Computed values

crystal & symmetry & system & functional & remark & result \\
\hline
monoclinic RbCl$_2$ & C2/m, no. 12 & - & HISS & - & lowest zone-centre optic mode frequency (negative when imaginary) 31.74 cm⁻¹ \\
orthorhombic Al$_4$TiSnO$_{10}$ & Amm2, no. 38 & - & r2SCAN & - & formation energy per atom -3.0 eV per atom \\
rhombohedral B$_7$P$_2$Bi$_3$Sb$_2$ & R3m, no. 160 & - & r2SCAN & without LO-TO splitting & ω$_{max}$(Γ) 746 cm⁻¹ \\
LiGaSe2 & P-4m2 & - & vdW-DF-C09 & - & effective mass of electrons 0.16 m_e \\
cubic MgAl$_2$Se$_4$ & Fd$\bar{3}$m, no. 227 & - & r2SCAN & - & lattice parameter a 10.76 angstrom; mass density 4.204 g/cm^3; average nearest-neighbor distance ⟨d$_{NN}$⟩ 2.551 angstrom; Al–neighbour distance averaged over the 6 closest atoms 2.573 angstrom \\
rhombohedral Nb$_2$V$_3$Al & R$\bar{3}$m, no. 166 & +2.4% biaxial strain parallel to (11$\bar{2}$0) & PBEsol & - & lowest zone-centre optic mode frequency (negative when imaginary) 126.1 cm⁻¹ \\
monoclinic Ba$_3$SrH$_6$Br$_2$ & Cm, no. 8 & - & evGW0@r²SCAN & - & computed E$_{gap}$ 4.1 eV \\
tetragonal SrMgPdSi$_2$ & I$\bar{4}$m2, no. 119 & - & LDA & - & average DOS within approximately ±0.2 eV of the Fermi level 0.313 states/eV per atom \\
Hg2Zn3Se2Te3 & R3m & - & HSE06 & doubtful: the gap is so narrow that the bands may be inverted & directional harmonic mean hole mass ⟨1/m$_h$*⟩⁻¹ 0.145 m_e \\
hexagonal Nb$_3$CoAl$_3$Si$_2$ & P$\bar{6}$2m, no. 189 & - & r²SCAN+rVV10 & - & computed E$_{gap}$ 0.0 eV \\
monoclinic Ac$_2$NTeI & C2/m, no. 12 & - & mBEEF & doubtful & directional harmonic mean hole mass ⟨1/m$_h$*⟩⁻¹ 0.984 m_e \\
monoclinic InAl$_3$P$_2$As$_2$ & Cm, no. 8 & - & rSCAN & - & computed min. direct gap 2.141 eV \\
cubic rubidium magnesium chloride & Pm$\bar{3}$m, no. 221 & +0.5% biaxial strain parallel to (110) & r²SCAN+D4 & - & static dielectric constant ε$_0$ 8 \\
Cd2VO4 & C2/m & - & optB86b-vdW+U & - & magnetic moment per atom 0.1 μB/atom \\
orthorhombic BeSnPAs & I2$_1$2$_1$2$_1$, no. 24 & - & HSE03 & - & cell volume per atom 21 Å³/atom \\
monoclinic B$_2$AsP & Cm, no. 8 & - & PET-OMAD-S (machine-learned potential) & - & cell volume per atom 13 Å³/atom \\
Sr2Ni2Ru2SiGe3 & C2 & - & rSCAN & - & average DOS within approximately ±0.4 eV of the Fermi level 0.397 states/eV per atom \\
rhombohedral Ta$_2$PtAg$_3$ & R$\bar{3}$m, no. 166 & - & EAM (force field) & - & bulk modulus B$_0$ 163 GPa \\
tetragonal VZnAl$_2$ & I$\bar{4}$m2, no. 119 & - & LAK & - & computed E$_{gap}$ 0.0 eV \\
rhombohedral Ba$_3$Ca$_3$Bi$_2$SbH$_3$ & R32, no. 155 & - & HSE03 & without LO-TO splitting & ω$_{max}$(Γ) 772 cm⁻¹ \\
tetragonal Ti$_3$Pd$_5$ & P4/mmm, no. 123 & -1.6% biaxial strain parallel to (110) & PET-MAD-S 1.6 (machine-learned potential) & without LO-TO splitting & ω$_{max}$(Γ) 247 cm⁻¹ \\
rhombohedral CdGa$_4$P$_4$Se & R3m, no. 160 & [1$\bar{1}$00]–[11$\bar{2}$0] shear strain: +3.6% & HSE06 & - & computed min. direct gap 1.955 eV; ΔE vs. the undeformed cell 4.388 meV/atom; stress in shear 1.792 GPa \\
orthorhombic B$_3$As$_2$Sb & Imm2, no. 44 & [010] axis strained by +3%, remaining dimensions unchanged & PBEsol & - & average nearest-neighbor distance ⟨d$_{NN}$⟩ 2.125 angstrom; shortest B–neighbor distance in the first coordination shell 2.106 angstrom; longest B bond length in the first coordination shell 2.297 angstrom \\
TiVSi & P4/nmm & +2% uniaxial strain along [100] & HSEsol & - & computed E$_{gap}$ 0.0 eV \\